DFT results

Task: estimate the DFT (PBE) result for WO3 [Pm-3m].
Answer: Voigt–Reuss–Hill shear modulus 125.9 GPa, Hill-averaged Young's modulus 319.8 GPa, energy relative to the P6/mmm phase -2.54 meV per atom, νH 0.270 and vL (polycrystal) 7.654 km/s

Q: What does DFT (PBE) give for TiRhAl [P3m1] (remark: doubtful: differences from other cells or methods may come from unequal k-meshes, smearings or other settings)?
A: The Voigt–Reuss–Hill shear modulus is 44.36 GPa, the Hill-averaged Young's modulus is 119.9 GPa, the elastic constant C11 is 206.2 GPa, the elastic constant C12 is 62.60 GPa, the elastic constant C13 is 108.3 GPa and the elastic constant C33 is 275.8 GPa.